Calculated properties

compound  space group  system  functional  result
ScRuCo2C  #123  (001) in-plane biaxial strain of +2%  HSE06 hybrid DFT  DOS near EF (about ±0.2 eV) 0.287 states/eV per atom; spin polarization around the Fermi energy 34.54 %; maximum local spin moment 1.802 μB
B2NP  #115  (001) in-plane biaxial strain of +1.6%  DFT (PBEsol)  lattice strain Δd/d0 of the (001) planes -0.754 %